Computed values

Q: What does transition-state theory on r²SCAN+rVV10 give for the ligand transfer F* + Hacac → acac* + HF, which hands acac to a top Zn atom (originally bonded to 4 F and 1 O) on F-terminated wurtzite ZnO(10-10) with 11.9 F/nm² (cell area 1.34 nm²) (remark: this method missed its lab check on barriers; a higher saddle may lie on the way; the products lie above the transition state; the surface is metastable, as it has a lower form)?
A: The log10 of the rate constant of crossing the barrier in s⁻¹ (from the adsorbed state, 150 °C) is 6.9, the log10 of the rate constant of crossing the barrier in s⁻¹ (from the adsorbed state, 250 °C) is 7.9 and the log10 of the rate constant of crossing the barrier in s⁻¹ (from the adsorbed state, 350 °C) is 8.6.

Task: estimate the ωB97M-V//ωB97X-D3(BJ) result for the gas-phase dissociation GeCl3(NMe2)⁺ → GeCl3 + NMe2⁺ (remark: not checked against measurements; a ground state's spin is unsure; the ion is taken intact, though it has a lower isomer).
Answer: dissociation energy at 0 K 3.40 eV

Task: estimate the r²SCAN-D4//ωB97X-D3(BJ) result for the reaction NbO$_{2}$F(g) + e⁻ → NbOF⁻(g) + O(g) (remark: not checked against measurements; a ground state's spin is unsure).
Answer: thermochemical threshold energy at 0 K 5.47 eV

Q: What does CCSD(T)//ωB97X-D3(BJ) give for the unimolecular gas-phase decomposition of ScCl$_{3}$(AsH$_{3}$) to ScCl$_{3}$ + AsH$_{3}$ (remark: not checked against measurements)?
A: The bond dissociation energy at 0 K is 0.83 eV.

Task: estimate the rev-vdW-DF2 result for atomic H adsorbed on Ru(0001) precovered with 1.9 dmpd per nm² (1.59 nm² cell, dmpd: 2,4-dimethylpentadienyl) (remark: this method missed its lab check on clean surfaces).
Answer: formation energy (against H2(g)) -0.47 eV

Q: What does LDA + Landauer transport give for the (31-41) twinning boundary in the AlB$_{2}$-type phase of TiB$_{2}$ (remark: the same calculation in r2SCAN missed its lab check on pure metals' clean boundaries; its magnetic state is unsure)?
A: The specific resistance is 3.75 fΩ m², the mean electron reflection probability is 56.3 % and the Landauer conductance per area is 0.1501 ×10¹⁵ S/m².

Q: What does PBEsol (partly with r²SCAN force constants) + T-matrix and Boltzmann transport give for W on Ga's site in β-Ga2O3 (C2/m) (octahedral Ga site, charge +3, no free-carrier scattering, 1e20 defects/cm³, averaged over directions) (remark: the same calculation in r2SCAN missed its lab check on dopants that give free carriers; the defect's scattering is probably a little low; the change in the bonds probably reaches beyond the atoms calculated)?
A: The lattice thermal conductivity at 200 K is 13.6 W/(m K), the lattice thermal conductivity at 400 K is 8.03 W/(m K) and the lattice thermal conductivity at 600 K is 5.86 W/(m K).

Q: What does r2SCAN give for Sc on Si's site in 4H-SiC (P63mc) (on the quasi-cubic site of Si, net spin 1 μB at charge 0 and 0 μB at charge -1) (remark: such values missed their lab check)?
A: The emission width at 0 K (electron capture at charge 0) is 0.36 eV.

Task: estimate the r²SCAN+rVV10//rev-vdW-DF2 result for the reaction SiI3N(CH3)2* → SiI2N(CH3)2* + I* on Si-terminated C54-TiSi2(111) (remark: the same calculation in rev-vdW-DF2 missed its lab check).
Answer: activation barrier from the adsorbed reactant 0.39 eV and energy of the transition state relative to the gas-phase reactant -0.51 eV

Task: estimate the rev-vdW-DF2 on r²SCAN+rVV10 geometries result for one Mg atom on free-standing graphene with a divacancy whose 4 rim atoms are replaced by O (remark: not checked against measurements; the top is a crossing of two electronic states; may not be converged; leaving the opening costs more).
Answer: barrier to pass through the sheet from where it lands 0.16 eV

Task: estimate the rev-vdW-DF2 result for Ir(C2H5)(CO)3 adsorbed on Al/Ir-terminated IrAl(110) (remark: this method missed its lab check).
Answer: formation energy (against Ir(s), CH4(g), H2O(g) and H2(g)) 4.88 eV

Task: estimate the harmonic transition-state theory on RPBE//rev-vdW-DF2 result for the reaction Si2H6* + I* → SiH3SiH2* + HI* on Si-terminated ZrSi2(021) (axes c < a < b) (remark: a pose with a barely broken bond is lower; the path may rise further; only an estimate, as no saddle converged).
Answer: log10 of the forward rate constant in s⁻¹ (200 °C, per site at unit coverages) 2.8, log10 of the forward rate constant in s⁻¹ (300 °C, per site at unit coverages) 4.5 and log10 of the forward rate constant in s⁻¹ (400 °C, per site at unit coverages) 5.6

Task: estimate the r²SCAN+rVV10 on rev-vdW-DF2 geometries result for an ordered monolayer of the phosphonic acid C4H11O3P (R-PO(OH)2 → RPO3* + H2, R = butyl) on adsorbate-free TiN(100) (molecular coverage 3.2 nm⁻², 2 per periodic cell) (remark: this kind of calculation missed its lab check; such changes were mostly too negative).
Answer: change in work function on coating 1.04 eV

Task: estimate the r2SCAN result for H interstitial in amorphous In-Ga-Zn-O (In:Ga:Zn = 2:1:3) (mean value for oxygen positions surrounded by 1 In, 1 Ga and 2 Zn) (remark: a learned potential made the glass; not checked against measurements).
Answer: energy relative to the average O site (charge +1) 0.20 eV

Task: estimate the PBE0-D3(BJ)//ωB97X-D3(BJ) result for the gas-phase dissociation Te(NMe2) → Te + NMe2 (remark: not checked against measurements).
Answer: bond dissociation energy at 0 K 1.89 eV

Task: estimate the rev-vdW-DF2 result for the Al(CH$_{3}$)F$_{2}$ adsorbate on Rh(211) (remark: this method missed its lab check; some starts fell apart, so it may be short-lived).
Answer: adsorption energy (negative if bound) -1.86 eV and formation energy (against Al(s), CH4(g), HF(g) and H2(g)) -3.92 eV